Calculated properties

According to PBE+U, rhombohedral Eu5W2B6 in R-3m, no. 166 has a magnetic moment of 3.03 μB per atom.

At the BLYP level, Pd2Pt3Ni2 in I4mm shows a magnetic moment of 0.26 μB per atom.

According to PBEsol, orthorhombic Mg4Ce2PtCu in Amm2, no. 38 has a magnetic moment of 0.21 μB per atom.

At the PBEsol level, trigonal FeCu3C6N6 in P-31m, no. 162 ((11-20) biaxial strain, ε = -0.5%) shows a magnetic moment of 0.06 μB per atom.

According to r²SCAN, orthorhombic TaVAu4Ni2 in C222, no. 21 has a magnetic moment of 0.38 μB per atom.

According to LDA, monoclinic CoPtAl2 in P2_1, no. 4 has a magnetic moment of 0.00 μB per atom.

At the r²SCAN level, tetragonal SrMnAl6 in P4/mmm, no. 123 shows a magnetic moment of 0.38 μB per atom.

At the HSE06 level, orthorhombic Co3NiCu2 in Amm2, no. 38 shows a magnetic moment of 1.11 μB per atom.

According to LAK, tetragonal NaLi2MoO4 in I-4, no. 82 has a magnetic moment of 0.12 μB per atom.

At the PBEsol level, NbRuCo4 in F-43m shows a magnetic moment of 0.99 μB per atom.

At the optB88-vdW level, tetragonal TiTa4Fe5 in P4/mmm, no. 123 shows a magnetic moment of 0.35 μB per atom.

At the PBEsol level, Na3Cu3Zn2NiO6 in P31m shows a magnetic moment of 0.13 μB per atom.